DFT results

1. interstitial fluorine at the coincidence boundary between NiAl(110) and the Si-terminated (111) surface of 3C-SiC, one impurity atom per 1.16 nm², near-coincidence match of 10:14 surface cells, in-plane rotation 10.9°, misfit accommodated by straining SiC 1.4% and -0.6%: r²SCAN (remark: not checked against measurements; an idealized interface, with no sites tried inside the SiC) bulk-to-free-surface segregation energy of an interstitial solute, bulk NiAl to NiAl fracture surface (negative ⇒ segregation favoured) -3.86 eV